Computed values

tetragonal GeIn2Po [No. 122]
functional: r2SCAN+rVV10
Fermi-level density of states g(E_F) in the presence of SOC: 0.00 per eV per atom

hexagonal GaIrV [No. 189]
functional: DFT (r2SCAN)
Fermi-level density of states g(E_F) in the presence of SOC: 0.32 per eV per atom